With r2SCAN+U, we obtain for orthorhombic Ni₂PtUO₈ in Cmmm, no. 65 a resistivity times mean free path along worst axis of 80.5 ×10⁻¹⁶ Ω m² and a spin polarisation of current of 100 %.
With r2SCAN, we obtain for hexagonal Y₅Sn₃S in P6₃/mcm, no. 193 a resistivity times mean free path along worst axis of 61.4 ×10⁻¹⁶ Ω m².
Calculations on orthorhombic VPd₂Au in Cmcm, no. 63 with r2SCAN yield a resistivity times mean free path along worst axis of 27.1 ×10⁻¹⁶ Ω m².
With r2SCAN, we obtain for ZrFeCo in Imma a resistivity times mean free path along worst axis of 14.5 ×10⁻¹⁶ Ω m² and a spin polarisation of current of 27 %.
Calculations on MgRh5In4 in P4/mmm with r2SCAN yield a resistivity times mean free path along worst axis of 28.7 ×10⁻¹⁶ Ω m².
Calculations on monoclinic Zr₂Pd₂Zn₃ in C2/m, no. 12 with r2SCAN yield a resistivity times mean free path along worst axis of 19.0 ×10⁻¹⁶ Ω m².
Calculations on tetragonal Pt₂ZnIn in P4/mmm, no. 123 with r2SCAN yield a resistivity times mean free path along worst axis of 13.7 ×10⁻¹⁶ Ω m².
Calculations on tetragonal MoCr₂Ge in P4₂/mmc, no. 131 with r2SCAN yield a resistivity times mean free path along worst axis of 17.6 ×10⁻¹⁶ Ω m².